Simulation summary

Calculations on a N–B defect pair (N_O–B_Mg) in periclase (MgO) (q = -2, C_4v) with HSE06 at r2SCAN's lattice yield a bond length B-N (at the defect) of 1.328 Å.